Calculated properties

## Nb3 Ni2 in I4/mmm, no. 139, on the lattice of Nb3Pd2
PBEsol results
remark: without LO-TO splitting
highest zone-center phonon: 178 cm-1

## ordered Mg0.5Cd0.5Te in P-4m2, no. 115
r2SCAN results
remark: without LO-TO splitting
highest zone-center phonon: 257 cm-1

## Hg2ZnSeTe2 in I-4m2
PBEsol results
remark: without LO-TO splitting
highest zone-center phonon: 179 cm-1

## Mn3Pt2 in P4/mmm, -2% uniaxial strain along [100]
PBEsol results
remark: not the ground state; doubtful; without LO-TO splitting
highest zone-center phonon: 257 cm-1

## Ir1 Mg1 Rh1 Ti1 in F-43m, no. 216
PBEsol results
remark: without LO-TO splitting
highest zone-center phonon: 344 cm-1

## Fe4 Hf1 Si3 in P4/mmm, no. 123
PBEsol results
remark: without LO-TO splitting
highest zone-center phonon: 436 cm-1

## Cs2LiAlCl6 in Fm-3m, +1.5% biaxial strain in the (111) plane
PET-OMAD-S+D3(BJ) (machine-learned potential) results
remark: without LO-TO splitting
highest zone-center phonon: 341 cm-1

## Au2 Mo3 Ta1 in Amm2, no. 38
PET-OMAD-S (machine-learned potential) results
remark: without LO-TO splitting
highest zone-center phonon: 230 cm-1